Calculated properties

bare (001)-oriented monoclinic WO₃ surface, ordered monolayer of the phosphonic acid C12H11O3P (R-PO(OH)2 → RPO3H* + H*, R = biphenyl-4-yl, H* on a surface anion), coverage 3.69 molecules nm⁻², 2 per surface cell | optB88-vdW on rev-vdW-DF2 geometries (remark: not checked against measurements; protons moved, so the layer isn't quite the equation's product) | per-molecule reaction energy ΔE_r (from the uncoated surface and gaseous reactant, ΔE_r < 0 favorable): -2.99 eV
pristine (0001) face of the α polymorph of Al₂O₃, ordered monolayer of the amine C10H6F17N (R-NH2 → RNH2*, R = 1H,1H,2H,2H-perfluorodecyl), coverage 3.41 molecules nm⁻², 2 per surface cell | BEEF-vdW on rev-vdW-DF2 geometries (remark: not checked against measurements) | per-molecule reaction energy ΔE_r (from the uncoated surface and gaseous reactant, ΔE_r < 0 favorable): -2.14 eV
bare Cu(100) surface, ordered monolayer of the thiol C4H10S (R-SH → RS* + ½ H2, R = butyl), coverage 5.26 molecules nm⁻², 2 per surface cell | optB88-vdW on rev-vdW-DF2 geometries (remark: not checked against measurements; without the metal adatoms that real thiolates bind) | per-molecule reaction energy ΔE_r (from the uncoated surface and gaseous reactant, ΔE_r < 0 favorable): -1.74 eV
bare (111)-oriented Cu₂O surface, ordered monolayer of the thiol C12H10S (R-SH → RS* + H*, R = biphenyl-4-yl, H* on a surface anion), coverage 4.84 molecules nm⁻², 3 per surface cell | BEEF-vdW on rev-vdW-DF2 geometries (remark: not checked against measurements; a non-stoichiometric surface may be more stable; the molecules pull a cation off the surface, and may etch it) | per-molecule reaction energy ΔE_r (from the uncoated surface and gaseous reactant, ΔE_r < 0 favorable): -1.61 eV
bare monoclinic HfO2(-111), ordered monolayer of the sulfonic acid C10H5F17O3S (R-SO3H → RSO3* + H*, R = 1H,1H,2H,2H-perfluorodecyl, H* on a surface anion), 3.44 molecules per nm², 3 per cell | BEEF-vdW on rev-vdW-DF2 geometries (remark: not checked against measurements) | per-molecule reaction energy ΔE_r (from the uncoated surface and gaseous reactant, ΔE_r < 0 favorable): -3.15 eV
bare W(110) surface, ordered monolayer of the phosphonic acid C4H11O3P (R-PO(OH)2 → RPO3* + H2, R = butyl), coverage 3.54 molecules nm⁻², 1 per surface cell | BEEF-vdW on rev-vdW-DF2 geometries (remark: not checked against measurements) | per-molecule reaction energy ΔE_r (from the uncoated surface and gaseous reactant, ΔE_r < 0 favorable): -3.17 eV | Φ_bare: 5.06 eV
bare Co(0001) surface, ordered monolayer of the thiol C11H24OS (R-SH → RS* + ½ H2, R = 11-hydroxyundecyl), coverage 5.44 molecules nm⁻², 2 per surface cell | optB88-vdW on rev-vdW-DF2 geometries (remark: not checked against measurements) | per-molecule reaction energy ΔE_r (from the uncoated surface and gaseous reactant, ΔE_r < 0 favorable): -3.01 eV
bare rutile TiO2(110), ordered monolayer of the phosphonic acid C12H27O3P (R-PO(OH)2 → RPO3H* + H*, R = dodecyl, H* on a surface anion), coverage 3.49 molecules nm⁻², 2 per surface cell | r2SCAN+rVV10 on rev-vdW-DF2 geometries (remark: not checked against measurements; sensitive to the slab's thickness; protons moved, so the layer isn't quite the equation's product) | per-molecule reaction energy ΔE_r (from the uncoated surface and gaseous reactant, ΔE_r < 0 favorable): -3.55 eV
bare Mo(110) surface, ordered monolayer of the phosphonic acid C6H7O3P (R-PO(OH)2 → RPO3* + H2, R = phenyl), coverage 4.09 molecules nm⁻², 2 per surface cell | rev-vdW-DF2 (remark: not checked against measurements) | per-molecule reaction energy ΔE_r (from the uncoated surface and gaseous reactant, ΔE_r < 0 favorable): -3.61 eV | reaction energy per unit area relative to the uncoated surface and gas-phase molecules (negative = favorable): -14.7 eV/nm² | Φ_bare: 4.85 eV